Computed values

1. shorted MIM capacitor with a wurtzite AlN(0001) dielectric and Cr(111) electrodes, 8 cation planes thick, bcc Cr strained to fit the film, abrupt single-domain model, at the interface that the polarization points toward: r2SCAN+rVV10 (remark: not checked against measurements; an electrode reconstructed; the film reconstructed here) areal density of N(film)–Cr(electrode) contacts 5.1 per nm², shortest contact distance between film N and electrode Cr atoms 2.24 angstrom, average length of interfacial contacts between N atoms of the film and Cr atoms of the electrode 2.27 angstrom, areal density of Al(film)–Cr(electrode) contacts 32.6 per nm², shortest contact distance between film Al and electrode Cr atoms 2.44 angstrom, average length of interfacial contacts between Al atoms of the film and Cr atoms of the electrode 2.71 angstrom